Crystal  Case  Theory  Remark  Result
oxidative addition Pt(CH$_{3}$)$_{2}$(g) + SiH$_{2}$Cl$_{2}$(g) → Pt(SiH$_{2}$Cl)(CH$_{3}$)$_{2}$Cl(g)  -  PW6B95-D3(BJ)//ωB97X-D3(BJ)  the same calculation in ωB97M-V missed its lab check on transition metals' reaction enthalpies  Δ$_{r}$H(298 K) -77.6 kJ mol⁻¹
NbCl$_{5}$ + HCOOH → Nb(HCOO)Cl$_{4}$ + HCl (gas-phase protonolysis)  -  ωB97M-V//ωB97X-D3(BJ)  this method missed its lab check on transition metals' reaction enthalpies  Δ$_{r}$H(298 K) -19.7 kJ mol⁻¹; Δ$_{r}$G(100 °C, 1 bar) -11.1 kJ mol⁻¹; Δ$_{r}$G(200 °C, 1 bar) -9.1 kJ mol⁻¹; Δ$_{r}$G(300 °C, 1 bar) -7.3 kJ mol⁻¹; Δ$_{r}$G(400 °C, 1 bar) -5.6 kJ mol⁻¹
the gas-phase reaction SiEt4 + H2O → SiEt3(OH) + C2H6  -  ωB97M(2)//PBE0-D3(BJ)  -  ΔH$_{rxn}$ at 298 K -103.0 kJ mol⁻¹
gas-phase formation of CuH and BH$_{2}$I from CuI and BH$_{3}$ via ligand exchange  -  PW6B95-D3(BJ)//ωB97X-D3(BJ)  not checked against measurements  Δ$_{r}$H(298 K) 89.2 kJ mol⁻¹
gas-phase abstraction Pt(MeCp)(CH3)3 + Cl → Pt(MeCp)(CH2)(CH3)2 + HCl  -  r2SCAN-D4//ωB97X-D3(BJ)  the same calculation in ωB97M-V missed its lab check on transition metals' reaction enthalpies  Δ$_{r}$H(298 K) -33.4 kJ mol⁻¹
gas-phase formation of SiHCl$_{2}$CH$_{2}$CH$_{3}$ and Al(C$_{2}$H$_{5}$)$_{2}$Cl from SiHCl$_{3}$ and Al(C$_{2}$H$_{5}$)$_{3}$ via ligand exchange  -  PBE0-D3(BJ)//ωB97X-D3(BJ)  not checked against measurements  Δ$_{r}$H(298 K) -104.6 kJ mol⁻¹
gas-phase formation of PtH(CH$_{3}$)(CO)$_{2}$ and CH$_{3}$SiH$_{2}$SiH$_{3}$ from Pt(CH$_{3}$)$_{2}$(CO)$_{2}$ and Si$_{2}$H$_{6}$ via ligand exchange  -  r2SCAN-D4//ωB97X-D3(BJ)  not checked against measurements  Δ$_{r}$H(298 K) -39.3 kJ mol⁻¹
gas-phase silylation reaction AlH(CH$_{3}$)$_{2}$ + Si$_{2}$Cl$_{6}$ → Al(SiCl$_{3}$)(CH$_{3}$)$_{2}$ + SiHCl$_{3}$  -  ωB97M-V//ωB97X-D3(BJ)  not checked against measurements  Δ$_{r}$H(298 K) -16.8 kJ mol⁻¹; Δ$_{r}$G(100 °C, 1 bar) -23.2 kJ mol⁻¹; Δ$_{r}$G(200 °C, 1 bar) -24.9 kJ mol⁻¹; Δ$_{r}$G(300 °C, 1 bar) -26.6 kJ mol⁻¹; Δ$_{r}$G(400 °C, 1 bar) -28.3 kJ mol⁻¹
oxidative addition MoCl$_{4}$(g) + N$_{2}$H$_{4}$(g) → Mo(NH$_{2}$)$_{2}$Cl$_{4}$(g)  -  r2SCAN-D4//ωB97X-D3(BJ)  the same calculation in ωB97M-V missed its lab check on transition metals' reaction enthalpies; the path may end in a higher isomer of the product  Δ$_{r}$H(298 K) -129.0 kJ mol⁻¹
gas-phase formation of Al(CH$_{3}$)ClI and Al(CH$_{3}$)I$_{2}$ from Al(CH$_{3}$)$_{2}$Cl and AlI$_{3}$ via ligand exchange  -  PW6B95-D3(BJ)//ωB97X-D3(BJ)  not checked against measurements  Δ$_{r}$H(298 K) -10.6 kJ mol⁻¹
gas-phase reaction ZnMe(NHiPr) → ZnHMe + HN=CMe2  -  ωB97M-V//PBE0-D3(BJ)  not checked against measurements  ΔH$_{rxn}$ at 298 K 91.2 kJ mol⁻¹; Gibbs free energy of reaction at 298 K and 1 bar 50 kJ mol⁻¹; Gibbs free energy of reaction at 500 K and 1 bar 20 kJ mol⁻¹; Gibbs free energy of reaction at 700 K and 1 bar -10 kJ mol⁻¹
the gas-phase reaction ZnH(hmds) → Zn + SiMe3(NHSiMe3)  hmds: bis(trimethylsilyl)amido  CCSD(T)//PBE0-D3(BJ)  not checked against measurements  ΔH$_{rxn}$ at 298 K 50.8 kJ mol⁻¹